Computed values

Ba<sub>4</sub>ZnBi<sub>5</sub> (space group C2/m) by PBEsol (remark: doubtful: the cell and its end members may not have kept one structure) → energy of mixing from Ba2Zn3 and Ba2Bi3 in the Immm structure -16.84 meV/atom